First-principles data

We ran DFT (r2SCAN) on InSb (space group F-43m) (in shear on (111) along [-1-12], other stresses relaxed) and found that its strain normal to the shear plane at 21% shear strain is 1.2 %, its strain normal to the shear plane at 24.5% shear strain is 1.6 %, its strain normal to the shear plane at 28% shear strain is 1.9 %, its strain normal to the shear plane at 31.5% shear strain is 2.0 % and its strain normal to the shear plane at 35% shear strain is 1.5 %. We ran ωB97M-V//ωB97X-D3(BJ) on gaseous Co(acac)(CO) (name: (acetylacetonato)(carbonyl)cobalt) and found that its ΔE_relax (cation, neutral geometry → cation geometry) is -0.66 eV. When magnesium and zirconium co-doped GaN, hexagonal BN-like polymorph with planarity enforced, 16.7% and 16.7% of cation sites respectively (epitaxially strained to the (0001) plane of the wurtzite phase at 0% biaxial strain, single Ga₃₂Mg₈Zr₈N₄₈ SQS) is calculated with HSE06 on r2SCAN+rVV10 geometries (remark: not checked against measurements), the E_VBM − E_VBM(wurtzite film), aligned at the anions is 0.51 eV and the conduction band minimum relative to that of the wurtzite film, aligned at the anions is 0.08 eV. When the reaction O-Zr(C5H5)(NMe2)2* + H2O → O-Zr(C5H5)(NMe2)(OH)* + HNMe2 (co-reactant's ligand exchange; following O-H* + ZrCp(NMe2)3 → O-Zr(C5H5)(NMe2)2* + HNMe2; the grafted Zr is bonded to two O and one OH of the surface) on hydroxylated monoclinic ZrO2(001), with 7.5 bridging OH per nm² (1.07 nm² cell) is calculated with HSE06-D3(BJ)//r2SCAN+rVV10 (remark: r2SCAN+rVV10 missed its lab check on barriers; a higher saddle may lie on the way; the barrier may be largely the molecule's release from another site; the path ends above the lowest product, and the step's own rise may be far lower), the overall energy barrier including desorption (largest rise from any state to a subsequent one) is 0.84 eV. We ran r2SCAN+rVV10 on a single Hf adatom on Rh(111) (remark: this method missed its lab check on metal adatoms; the slab's magnetism may be an artefact) and found that its Eb of the adatom relative to the free atom (negative = bound) is -7.888 eV. We ran rev-vdW-DF2 on the reaction Cu(P(CH3)3)(acac)* → Cu(P(CH3)3)* + acac* on Al-terminated θ-CuAl2(001) precovered with 15.9 Al per nm² (1.83 nm² cell, acac: acetylacetonate) (remark: this method missed its lab check on clean surfaces' barriers; the saddle has no imaginary mode on a rigid slab; it binds differently on the clean surface; the clean surface's value is doubtful) and found that its change in transition-state energy from the clean surface, with both energies relative to the gas is 0.78 eV. When a Si vacancy near the Si(001)/pseudomorphic Ge interface (Δz = 3.4 Å into Si from interface 1, site with coordination 4 (all Si)) is calculated with hybrid DFT (HSE06) (remark: one site in one model), the net spin moment, q = 0 is 0.00 Bohr magnetons and the R_min(Si-Si) across the vacancy (charge 0) is 2.94 angstrom. When an In atom (neighbours O at 2.08, 2.14, 2.15 and 2.18 Å; H at 1.87 Å; nearest metal In at 3.10 Å; 1.87 Å from the defect) at an O vacancy holding two H (charge 0; as two H on metals; the missing O was bonded to 2 In and 2 Zn; nearest metals In at 2.1 Å, Zn at 2.2 Å, Zn at 2.4 Å, In at 2.8 Å and Zn at 3.0 Å) in a-InZnO (In:Zn = 1:2) is calculated with LAK ΔSCF on r2SCAN geometries (remark: not checked against measurements; a learned potential made the glass; includes a lasting rearrangement of the glass), the ΔEB(In 3d) with respect to the pristine-film In average is 0.01 eV. We ran DD-RSH-CAM on copper in an interstitial position in rutile GeO₂ and found that its nearest-neighbour distance dNN of Cu (neighbour: O), charge +3 is 1.80 angstrom, its nearest-neighbour distance dNN of Cu (neighbour: O), charge +2 is 1.81 angstrom and its nearest-neighbour distance dNN of Cu (neighbour: O), charge +1 is 1.93 angstrom. We ran hybrid DFT (HSE06) on a substitutional zirconium impurity at the gallium site next to the oxygen self-interstitial in beta-Ga₂O₃ (space group C2/m) (charge 0, spin 1/2, on the Ga site with 6 O at a mean 2.00 Å, about C1 symmetry, nucleus: O with 1 Ga at 2.00 Å, 2 O at 2.05 to 2.19 Å and 1 Zr at 2.08 Å, part of the defect and with the most spin) (remark: this charge is never the stable one) and found that its isotropic hyperfine parameter a for ¹⁷O is -36.9 MHz, its ¹⁷O anisotropic HFCC A_aniso (A∥ = A_iso + 2A_aniso) is -107 MHz, its quadrupolar coupling constant χ of oxygen-17 is -8.75 MHz, its EFG asymmetry parameter η is 0.37, its Voronoi spin population of the atom is 0.634 electrons and its site-projected net spin of s character (PAW sphere) is 0.009 electrons. When the dissociation of adsorbed CO into C and O adatoms on Mo(110) with 6.2 preadsorbed Br atoms per nm² (surface cell area 1.12 nm²) is calculated with harmonic transition-state theory on rev-vdW-DF2 (remark: this method missed its lab check on clean surfaces' barriers; the barrier may be too high, as the path starts above the reactants' lowest state; any barrier to entering the layer is left out), the log10(sr) at 300 °C, with sr the reactive sticking coefficient without blocking by the layer is 0.0. We ran DFT (r2SCAN) on an ordered alloy formed by replacing 1 out of every 16 W atoms with Sb in W (space group Im-3m) (W₁₅Sb cell in Pm-3m, no net charge) (remark: good to about 1 Å³) and found that its (V_alloy − V_host) per Sb atom is 3.0 Å^3. When chromium in an interstitial position in GaAs (in the lowest-energy configuration along its migration path) is calculated with hybrid DFT (HSE06) (remark: the same calculation in r2SCAN missed its lab check), the V_rel (q = +1, EF = VBM) is 14.0 Å^3 and the relaxation volume in charge state +1 with the Fermi level at the conduction band minimum is 32.8 Å^3. We ran r2SCAN+rVV10//rev-vdW-DF2 on SiH₂I₂* dissociation into SiH₂I* and I* on Si-terminated TaSi₂(10-12) with 7.9 preadsorbed Br atoms per nm² (surface cell area 1.53 nm²) (remark: the same calculation in rev-vdW-DF2 missed its lab check on clean surfaces' barriers; the surface itself rearranges; the layer rearranges into a higher form than its reference, and a lower one may exist; an adsorbed state may be short-lived; the layer has a lower arrangement that the search missed; may include a further rebuilding of the surface; only an estimate, as no saddle converged) and found that its Ea of the reverse step, with the products adsorbed apart as the reference is 2.17 eV. When the etch step *Ga + *NH2 + HF(g) → *Ga-F + NH3(g) (HF turning NH2 into NH3; once the site has reacted with 1 HF) on GaN(10-10) surface with one NH₂ on every surface Ga atom and one H on every surface N atom (0.99 nm² surface cell) is calculated with RPBE//r2SCAN+rVV10 (remark: not checked against measurements), the initial-state adsorption energy Ead (negative for binding) is -0.34 eV, the E_rxn (non-interacting products minus non-interacting reactants) is -0.75 eV, the net energy change from separated reactants to separated products at the best site located is -1.24 eV and the final-state energy relative to the separated reactants (products still adsorbed) is -0.04 eV. When an O atom (bonded to 1 In, 1 Ga and 2 Zn at 1.87 to 2.24 Å) in amorphous 2:1:3 indium-gallium-zinc oxide (defect-free, melt-quenched sample 3) is calculated with DFT (r2SCAN) (remark: such values missed their lab check; a learned potential made the glass), the ¹⁷O QCC (C_Q) is -2.86 MHz and the EFG asymmetry parameter η is 0.28. When the reaction O-Ti(OMe)3* + H2O → O-Ti(OH)(OMe)2* + MeOH (co-reactant's ligand exchange; following O-H* + Ti(OMe)4 → O-Ti(OMe)3* + MeOH; the grafted Ti is bonded to one O and one OH of the surface) on (101)-oriented alpha-cristobalite SiO₂ with a silanol number of 4.9 OH/nm2 (all single silanols) (1.63 nm² supercell) is calculated with transition-state theory on rev-vdW-DF2//r2SCAN+rVV10 (remark: r2SCAN+rVV10 missed its lab check on barriers; the products lie above the transition state), the log10 of the barrier-crossing rate in s⁻¹ per vacant site from the gas phase at 400 °C and 1 Torr is 4.6, the lg(k/s⁻¹) for passage over the barrier from the adsorbed state at 100 °C is 9.3, the lg(k/s⁻¹) for passage over the barrier from the adsorbed state at 200 °C is 9.8, the lg(k/s⁻¹) for passage over the barrier from the adsorbed state at 300 °C is 10.2 and the lg(k/s⁻¹) for passage over the barrier from the adsorbed state at 400 °C is 10.5. We ran binary-encounter-Bethe (BEB) theory on G0W0 levels//ωB97X-D3(BJ) on gaseous TiCl3(acac) (name: (acetylacetonato)trichlorotitanium) (remark: not checked against measurements) and found that its total EI cross section (10 eV) is 0.0141 Å², its total EI cross section (12 eV) is 0.837 Å², its total EI cross section (15 eV) is 4.15 Å², its total EI cross section (20 eV) is 10.6 Å², its total EI cross section (30 eV) is 19.8 Å² and its total EI cross section (50 eV) is 27.4 Å². When the aqueous conversion of [Fe(C2H8N2)2(H2O)2]²⁺ (octahedral, quintet, ligand bound by 4 amine N) to [Fe(C2H8N2)2(H2O)2]²⁺ (octahedral, singlet, ligand bound by 4 amine N) (ligand, in any protonation state: ethylenediamine) is calculated with r2SCAN-D4/SMD//B3LYP-D4 with no outer waters (remark: not checked against measurements), the standard Gibbs free energy change at 25 °C is 46.5 kJ/mol. When substitutional arsenic next to substitutional antimony in Si (total magnetization (μB): 1 for q = +1, 0 for q = 0) is calculated with DD-r2SCAN (remark: it has rearranged away from the named sites; the pair isn't bound at some charges), the (+1/0) donor level above the valence band is 0.87 eV and the (+1/0) donor level below the conduction band is 0.28 eV. When an H atom (neighbours Ga at 1.57 Å (which has 3 O), In at 2.37 Å (6 O); nearest O at 2.61 and 2.71 Å) at interstitial H (charge -1; as H on metal; nearest metals Ga at 1.6 Å, In at 2.4 Å, In at 3.1 Å, In at 3.3 Å and Ga at 3.6 Å) in amorphous In-Ga oxide (In:Ga = 3:1) is calculated with DFT (r2SCAN) (remark: such values missed their lab check, which had only other elements; a learned potential made the glass; usually not the lowest form at this charge; includes a lasting rearrangement of the glass), the ²H C_Q is 0.072 MHz and the EFG asymmetry parameter η is 0.12. We ran hybrid DFT (HSE06) on a substitutional aluminum impurity at the silicon site next to a carbon-site vacancy in 4H-SiC (minimum-energy configuration at every charge state) (remark: not checked against measurements) and found that its lowest principal elastic dipole moment at charge 0 (positive sign: defect expands the lattice) is -3.7 eV, its intermediate eigenvalue of the elastic dipole tensor in charge state 0 (positive for lattice expansion) is -1.5 eV and its largest principal value of the elastic dipole tensor in charge state 0 (positive for lattice expansion) is 11.2 eV. When an O atom (of a hydroxyl; neighbours Ga at 1.93 Å (which has 4 O), Ga at 1.98 Å (4 O); H at 0.975 Å; 0.98 Å from the defect) at interstitial H (charge +1; as a hydroxyl; nearest metals Ga at 2.4 Å, Ga at 2.5 Å, Zn at 2.8 Å, In at 3.4 Å and Zn at 3.5 Å) in amorphous 1:3:6 indium-gallium-zinc oxide is calculated with LAK with a full core hole on r2SCAN geometries (remark: such values missed their lab check; a learned potential made the glass), the shift in the O K-edge absorption threshold with respect to the same atom without the defect is 2.22 eV and the O K-edge XAS spectral centroid relative to that of the same atom in the absence of the defect is 1.15 eV. When an ordered monolayer of the phosphonic acid C7H9O3P (R-PO(OH)2 → RPO3H* + ½ H2, R = benzyl) on (111) face of bare aluminum (grafting density 4.84 molecules/nm², 2 per simulation cell) is calculated with rev-vdW-DF2 (remark: not checked against measurements; a thicker slab binds a little more weakly), the reaction energy per molecule relative to the uncoated surface and gas-phase molecules (negative = favorable) is -2.63 eV and the monolayer formation energy per unit area from the uncoated surface and the gas (negative if favourable) is -12.7 eV/nm². We ran RPBE//rev-vdW-DF2 on the reaction Ir(hfac)(CO)2(g) + 10 O3(g) + 5/2 H2(g) → Ir(s) + 7 CO2(g) + 10 O2(g) + 6 HF(g) (hfac: hexafluoroacetylacetonate) (remark: this method missed its lab check, putting depositions too far uphill) and found that its reaction energy without zero-point or thermal corrections is -39.86 eV, its reaction Gibbs energy at 200 °C with all gaseous species at partial pressures of 1 bar is -46.15 eV, its reaction Gibbs energy at 300 °C with all gaseous species at partial pressures of 1 bar is -47.54 eV and its reaction Gibbs energy at 400 °C with all gaseous species at partial pressures of 1 bar is -48.90 eV. We ran r2SCAN+rVV10 with HSE06 band edges on a substitutional iridium impurity at the germanium site in Ge₄Se₃S (space group P-1) (chemically ordered alloy, 2i lattice site, coordination shell of 1 S and 2 Se with mean radius 2.53 Å) (remark: a charge may not be stable) and found that its ZPL energy for electron capture by the 0 charge state is 0.73 eV, its reorganisation energy λ for electron capture by a centre of charge 0 is 0.29 eV, its average phonon energy for electron capture in charge state 0 is 18 meV, its lower-bound Huang-Rhys factor for capture of an electron by the defect with charge 0 is 16.0, its classical barrier for electron capture by multiphonon emission at a center of charge 0 is 0.17 eV and its PL band width W(300 K) for electron capture by the 0 state is 0.29 eV. When SiH₄* → SiH₃* + H* on Ru(0001) precovered with 6.9 Cl/nm² (surface cell area 1.02 nm²) is calculated with optB88-vdW//rev-vdW-DF2 (remark: the same calculation in rev-vdW-DF2 missed its lab check on clean surfaces' barriers), the Ea of the reverse step, with the products adsorbed apart as the reference is 0.42 eV. When a bilayer of MoSiGeN4 (N-Si-N-Mo-N-Ge-N from the bottom) on MoSiGeN4 (N-Ge-N-Mo-N-Si-N from the bottom) sliding from AbBcBbA BcCaCcB to AbBcBbA CaAbAaC stacking (stacking order: bottom → top, anions: uppercase) is calculated with DFT-LDA (remark: the same calculation in r2SCAN+rVV10 missed its lab check), the shear soliton width (Frenkel-Kontorova model) is 7.08 nm. When Si on N's site next to Si on N's site in β-Si3N4 (space group P63/m) (charge -1, spin 1/2, on the N site with 3 Si at a mean 1.73 Å and the N site with 3 Si at a mean 1.73 Å, about C1 symmetry, nucleus: Si with 4 Si at 2.17 to 2.25 Å, part of the defect, 2.17 Å from the atom with the most spin) is calculated with hybrid DFT (HSE06) (remark: this charge is never the stable one; the isotropic part lacks core polarization), the ²⁹Si isotropic hf coupling (Axx + Ayy + Azz)/3 is -9.07 MHz and the axial component b of the ²⁹Si hyperfine tensor (A∥ = a + 2b) is -2.03 MHz. We ran DFT (r2SCAN) on a Zn atom (bonded to 4 O; 3.78 Å from the defect) at interstitial H (charge -1; as a hydroxyl; nearest metals Zn at 2.4 Å, In at 2.5 Å, Zn at 2.6 Å, Zn at 3.0 Å and In at 3.0 Å) in amorphous 2:1:2 indium-gallium-zinc oxide (remark: not checked against measurements; a learned potential made the glass; it may ionize in a larger cell; metals trap two of the electrons, and in HSE06 such forms are almost never as stable as charge +1; includes a lasting rearrangement of the glass; without the cell's charged background, about 0.2 eV higher per unit of positive charge; with the core hole its sign may differ) and found that its initial-state contribution to the Zn 1s binding energy shift from the average over Zn atoms in the defect-free film is -0.05 eV and its initial-state ΔBE(Zn 1s) vs. the same atom without the defect is 0.10 eV. When a Si atom (bonded to 1 H at 1.72 Å and 4 Si at 2.33 to 2.52 Å; bonded to the added H; 7.4 Å into the Si from the Si/SiO2 interface at the channel's upper face) at interstitial H (charge -1; 7.4 Å into the Si from the Si/SiO2 interface at the channel's lower face) in a stack of Hf0.5Zr0.5O2/SiO2 on Si(001) is calculated with r2SCAN ΔSCF on HSE06 geometries (remark: atoms' shifts narrowly missed their lab check; one small model of the interface; the frozen core made Si's shifts 12% too large in test molecules), the Si 2p binding energy shift with respect to the same atom without the defect is -0.44 eV. When an O atom (neighbours Ga at 1.82 Å (which has 4 O), Ga at 1.87 Å (4 O), In at 2.24 Å (6 O); 2.72 Å from the defect) at an O vacancy holding one H (charge +1; as H on metal; the missing O was bonded to 2 Ga and 1 Zn; nearest metals Ga at 1.6 Å, Zn at 2.6 Å, Ga at 2.7 Å, Ga at 2.9 Å and Ga at 3.1 Å) in amorphous 1:2:1 indium-gallium-zinc oxide is calculated with DFT (r2SCAN) (remark: such values missed their lab check; a learned potential made the glass), the ¹⁷O QCC (C_Q) is 5.40 MHz and the EFG asymmetry parameter η is 0.47.